[r²SCAN] HfTiIr intermetallic (space group Imma): magnetic moment = 0.00 μB per atom
[LDA] Zr4CuP (zirconium copper phosphide) (space group P4/mcc), compare: mixture: volume V calculated within the local density approximation (LDA) = 17.77 Å³/atom, formation energy in the local density approximation = -0.628 eV atom⁻¹
[harmonic phonons in HSE06 (as a correction to r2SCAN's)] MgSn(BO3)2 (space group R-3): ⟨ωph⟩ (HSE06) = 559 cm⁻¹, HSE06 zero-point energy = 103.9 meV atom⁻¹, HSE06 frequency of the lowest cell-doubling zone-boundary mode (imaginary modes shown as negative) = 97 cm⁻¹, upper limit of the HSE06 phonon spectrum = 1431 cm⁻¹
[r²SCAN] c-boron nitride: lattice thermal conductivity along the a axis at room temperature from the Boltzmann transport equation with r2SCAN = 849.88 W m⁻¹ K⁻¹, lattice thermal cond. κ_latt ∥ b (T = 300 K, r2SCAN, Boltzmann eq.) = 849.88 W m⁻¹ K⁻¹, c-axis lattice thermal conductivity at room temperature from the Boltzmann transport equation with r2SCAN = 849.88 W m⁻¹ K⁻¹, phonon MFP at 50% of cumulative κL at room temperature from the Boltzmann transport equation with r2SCAN = 316.6 nm, Tr(κL)/3 of the isotopically pure material at room temperature (BTE, r2SCAN functional) = 1879.36 W m⁻¹ K⁻¹, proportion of heat-carrying phonon scattering due to four-phonon interactions in an r2SCAN BTE calculation at room temperature = 1.0 %; vs lab value: thermal conductivity = 6 W/(cm K) (cubic, polycrystal), thermal conductivity = 740 W/(m K) (cubic, 296 K)
[r²SCAN] silicon monoselenide (space group Cmc21), (010) facet: surface energy = 0.04 J/m²
[r²SCAN] Cr5Si (chromium silicide) (space group Cmmm): maximum magnetic moment on an individual atom = 2.23 μB, volume magnetization μ0M = 0.00 T, magnitude of the spin polarisation P at the Fermi energy = 0.00 %, energy of the lowest non-ferromagnetic order relative to the ferromagnetic state = -115 meV per magnetic atom
[r²SCAN] Zr2Mo2C3 (zirconium molybdenum carbide) (space group C2/m): electrical resistivity due to phonon scattering at room temperature in the direction of highest conductivity (r²SCAN plus any spin-orbit coupling correction) = 26.01 micro-ohm cm
[r²SCAN] silver aluminium oxide (space group Pna21), (210) facet: surface energy = 1.30 J/m²
[r2SCAN+rVV10] LiGaSi2O6 (space group C2/c): crystal density = 3.78 g/cm3, energy relative to the most stable decomposition products = -3 meV atom⁻¹, cohesive energy of the solid = 5.90 eV atom⁻¹
[r2SCAN with independent particles and HSE06's gap, at long wavelengths] BiAl(BO3)2 (space group C2), gap: HSE06, wavelength: 589, thickness: 500: static refractive index in the independent-particle approximation = 1.682, long-wavelength birefringence in the independent-particle approximation = 0.096
[an independent-particle absorption spectrum (r2SCAN+rVV10, shifted to G0W0's gap)] Sr2ZnSbP (space group Cmc21) (remark: by direct transitions alone, 1.29 eV above the indirect gap): absorption onset (α = 1 μm⁻¹) = 2.25 eV
[r2SCAN+U] spinel Cu2GeO4 (space group I41/amd): shear elastic modulus = 61 GPa, Young's modulus = 157 GPa
[r2SCAN with independent particles and HSE06's gap, where absorption reaches 1 per μm] K2HgSnTe4 (space group I-42m), gap: HSE06, wavelength: 589, thickness: 500 (remark: by direct transitions alone, 0.55 eV above the indirect gap): absorption onset (α = 1 μm⁻¹) = 1.75 eV
[Boltzmann equation in the hybrid HSE06] MgMnO3 (magnesium manganese oxide) (space group R-3): proportion of lattice thermal conductivity due to interband phonon tunnelling at room temperature (Boltzmann transport, HSE06) = 1.49 %, mean relative phonon linewidth at room temperature (BTE, HSE06) = 0.85 %
[r²SCAN] Ca2GaSbN4 (space group Pmn21): magnetic moment = 0.00 μB per atom
[r2SCANh] spinel ZnSc2O4: total (electronic + ionic) dielectric constant = 14.6